DFT results

Formula, Symmetry, Case, Theory, Remark, Result
clean (001)-oriented monoclinic HfO2 surface, -, "surface Hf atom (bonded to 5 O, and to Cl of the adsorbate; 0.8 Å below the adsorbate-free surface's top heavy atom; one of 2 alike) beside reacted SiCl4 (split into Cl3Si (on Hf and O) and Cl (on Hf)), coverage 0.95 per nm²", HSE06 ΔSCF on r2SCAN+rVV10 geometries, "its lab check passed, but had no case like this; the surface is metastable, as it has a lower form; includes a rearrangement of the slab; other products may be lower; less sure for a transition metal in a compound", Hf 4f7/2 core-level shift with respect to the substrate line -0.18 eV
Al1 P1, "F-43m, #216", "Mg substituting for Al at the Al core of a 30° Shockley partial, Burgers vector 1/6⟨112⟩, line along ⟨110⟩, glide plane (111), core structure: glide set, with its core atoms paired along the line, one defect per 15.5 Å of line", HSE06 on r2SCAN geometries, "not checked against measurements; includes the potential of a charged line, which depends on the cell", "+1/-1 charge-state transition energy at the dislocation core, referenced to the bulk valence band edge 1.71 eV"